Pb4BaTe2S3 (Imm2); HSE06 (remark: doubtful: the cell and its end members may not have kept one structure); mixing enthalpy with respect to Immm BaPb4Te5 and Immm BaPb4S5 44.65 meV/atom